DFT results

surface reaction PF(ads) → F(ads) + P(ads) on Al-terminated Ni2Al3(10-11) by rev-vdW-DF2 → breaking F-P bond distance at the TS 1.80 angstrom, rigid-slab imaginary frequency at the first-order saddle point, given as a positive number 128 cm^-1, net Bader charge of the adsorbate at the transition state -2.02 e, zero-point energy correction to the forward activation energy -0.02 eV